Task: estimate the B3LYP-D4/C-PCM with 12 explicit outer waters result for aqueous [Fe(C5H7O2)(H2O)4]²⁺ (octahedral, sextet, ligand bound by 2 carbonyl O; ligand, in any protonation state: acetylacetonate).
Answer: mean bond length from Fe to the ligand's carbonyl O 1.995 Å, average Fe–OH₂ bond length 2.056 angstrom, number of solute–H···OH₂ hydrogen bonds to the outer waters 8 and number of H-bonds accepted from outer-shell waters 3

Task: estimate the B3LYP-D4/C-PCM with 12 explicit outer waters result for [Fe(C4H5NO2)(OH)(H2O)4]2+ in water (octahedral, sextet, ligand bound by 1 carbonyl O, protonated at amide N; ligand, in any protonation state: succinimidate).
Answer: mean bond length from Fe to the ligand's carbonyl O 2.166 Å, average Fe–OH bond length 1.866 angstrom, average Fe–OH₂ bond length 2.081 angstrom, number of solute–H···OH₂ hydrogen bonds to the outer waters 9 and number of H-bonds accepted from outer-shell waters 4